Calculated properties

## MgGaAlS₄ in I4̄, no. 82, at 300 K
r2SCAN meta-GGA results
phonon thermal conductivity in the a direction inside one 100 nm grain: 5.1 W m⁻¹ K⁻¹
grain-interior phonon thermal conductivity parallel to b at 100 nm grain size: 5.1 W m⁻¹ K⁻¹
phonon thermal conductivity in the c direction inside one 100 nm grain: 7.3 W m⁻¹ K⁻¹